At the DFT-PBEsol level, Ba<sub>2</sub>N<sub>5</sub>Zr<sub>2</sub> (space group P4/mmm) (on the lattice of Ba2Zr2O5) shows a bulk modulus B<sub>0</sub> of 141 GPa.
According to SevenNet-l3i5 (machine-learned potential), Cs3 K1 Rb2 Se6 (space group Imm2) (remark: without LO-TO splitting) has a highest optical phonon frequency at Γ of 288 cm^-1.
According to rMS-RPBEl, Ba2VO3 (space group C2/m) has a max. atomic spin moment m<sub>s</sub> of 2.388 μ_B.
According to DFT-PBEsol, AlAu<sub>2</sub>GaSr (space group I-4m2) has a C33 of 107.5 GPa, a C44 of 34.01 GPa, a Poisson's ratio (Hill) of 0.362, a polycrystalline longitudinal elastic wave velocity v<sub>l</sub> of 3.517 km s⁻¹, a S-wave velocity of the polycrystalline material of 1.638 km s⁻¹ and a Debye temperature from elastic constants of 198.8 K.
At the DFT (LDA) level, GaRhZn<sub>2</sub> (space group P2<sub>1</sub>/m) (+1% biaxial strain in the (001) plane) shows a near-Fermi-level density of states (DOS, window half-width ≈ 0.2 eV) of 0.379 states/eV per atom.
According to DFT-r2SCAN, InPd<sub>2</sub>Pt (space group P4/mmm) has a unit-cell parameter a of 4.038 angstrom, a unit-cell edge length c of 3.952 angstrom, a ρ<sub>calc</sub> of 13.47 g/cm³ and a mean distance to the closest neighbouring atom of 2.825 angstrom.
According to revM06, BGa<sub>2</sub>InP<sub>4</sub> (space group R3m) has a computed minimum vertical band gap of 2.362 eV.
According to DFT-r2SCAN, As<sub>6</sub>MoTaW<sub>4</sub> (space group P3m1) (+1.6% uniaxial strain along [0001], other dimensions held) has a mean distance to the closest neighbouring atom of 2.545 angstrom, a shortest center-to-vertex distance in the W coordination polyhedron of 2.528 angstrom and a d<sub>max</sub> from W to its first coordination shell of 2.589 angstrom.